First-principles data

Within r2SCAN+D3(BJ)-ATM, ordered Mg0.75Cd0.25S0.25Te0.75 (space group No. 160) is found to have a lowest zone-centre optic mode frequency (negative when imaginary) of 49.49 1/cm, a mean clamped-ion dielectric constant of 5.267, a n_avg (long-wavelength limit, mean over directions) of 2.295 and an optical birefringence (extraordinary minus ordinary) of -0.046.